Relaxed structures from a DFT study of the aqueous cleavage of the Si-Si bond of SiHF2-SiH3 (a cluster model of silicon) by acid hydrolysis with H3O⁺; 3 further explicit waters

They can include metastable forms and fragments. Learned potentials proposed many of the starting structures.

The reactants' complex (2 F, 13 H, 4 O and 2 Si atoms, charge +1, singlet), relaxed in B3LYP-D4 in a continuum of water:
21
pbc="F F F"
F -0.893 2.207 0.612
Si -0.312 1.598 2.008
F -1.419 2.117 3.084
Si -0.365 -0.749 2.001
O 1.668 0.845 0.083
O 0.289 -2.783 -1.697
O -1.878 0.787 -1.699
O 0.459 -0.23 -1.958
H 0.918 2.335 2.343
H 1.005 -1.268 2.235
H -1.267 -1.216 3.083
H -0.871 -1.219 0.69
H 2.424 0.336 0.42
H 2.043 1.703 -0.178
H -2.153 1.339 -2.45
H 1.111 -3.243 -1.935
H 0.405 -1.245 -1.838
H -1.768 1.403 -0.953
H 0.118 -3.035 -0.775
H 0.978 0.159 -1.177
H -0.492 0.159 -1.9

The products' complex (2 F, 13 H, 4 O and 2 Si atoms, charge +1, singlet), relaxed in B3LYP-D4 in a continuum of water:
21
pbc="F F F"
F 1.187 -1.288 -2.777
Si -0.356 -0.945 -2.503
F -0.808 -0.117 -3.801
Si 1.29 -1.918 1.215
O -0.679 1.952 1.851
O -2.109 0.209 0.892
O 1.042 1.857 -0.281
O -0.501 -0.046 -1.175
H -1.146 -2.166 -2.413
H 0.972 -2.687 -0.013
H 0.033 -1.568 1.919
H 2.136 -2.75 2.106
H -1.512 1.001 1.376
H 0.005 2.054 1.142
H -1.128 2.81 1.924
H 2.024 -0.682 0.853
H -2.085 -0.584 1.459
H 1.16 2.642 -0.841
H 1.939 1.541 -0.078
H -1.597 -0.013 0.056
H 0.132 0.697 -0.913

An intermediate (2 F, 13 H, 4 O and 2 Si atoms, charge +1, singlet), relaxed in B3LYP-D4 in a continuum of water:
21
pbc="F F F"
F -1.365 -0.901 -0.404
Si -1.954 0.836 -0.327
F -2.534 2.446 -0.141
Si -0.351 1.39 -1.959
O 0.761 -2.153 -0.657
O 0.397 -0.408 2.398
O 2.344 -0.601 0.626
O -1.44 0.806 1.312
H -3.306 0.307 -0.612
H -0.485 0.523 -3.164
H 1.018 1.161 -1.412
H -0.425 2.807 -2.407
H 0.974 -2.241 -1.605
H 1.479 -1.57 -0.214
H -0.129 -1.647 -0.571
H 0.12 -1.32 2.602
H 1.181 -0.465 1.767
H 2.524 0.23 0.151
H 3.206 -0.937 0.926
H -1.594 1.637 1.791
H -0.421 0.101 1.898

An intermediate (2 F, 13 H, 4 O and 2 Si atoms, charge +1, singlet), relaxed in B3LYP-D4 in a continuum of water:
21
pbc="F F F"
F 1.204 -1.319 0.583
Si 0.623 -0.799 2.025
F 2.062 -0.578 2.796
Si -0.327 1.339 1.974
O -1.519 -1.202 0.924
O 2.367 0.375 -1.345
O -1.531 -0.625 -1.813
O 0.181 1.261 -2.165
H 0.055 -1.925 2.782
H -1.49 1.36 2.896
H -0.778 1.671 0.6
H 0.662 2.355 2.421
H -1.807 -2.122 1.035
H -1.286 -1.409 -2.334
H -0.071 2.007 -1.59
H 2.153 -0.328 -0.704
H 2.878 -0.055 -2.051
H -1.55 -1.034 -0.046
H -2.421 -0.384 -2.122
H 1.116 0.892 -1.829
H -0.521 0.522 -2.036
